Simulation summary

amorphous In$_2$O$_3$, O atom (bonded to 3 In; to 4 In without the defect; 3.02 Å from the defect) at an O vacancy (charge 0; the missing O was bonded to 4 In; nearest metals In at 1.9 Å, In at 2.1 Å, In at 2.3 Å, In at 2.8 Å and In at 3.9 Å); r²SCAN (remark: such values missed their lab check; a learned potential made the glass; the structure isn't a minimum in HSE06; it may ionize in a larger cell); ¹⁷O C_Q: 4.77 MHz; EFG asymmetry parameter η: 0.22